First-principles data

TM predicts that MgYAuCu (F-43m) has an average volume per atom of 19.0 Å³ per atom.
MACE-MPA-0 (machine-learned potential) predicts that HgBe3S2Se2 (Pmm2) ((001) plane strained biaxially by +1.6%) has an average volume per atom of 19.0 Å³ per atom.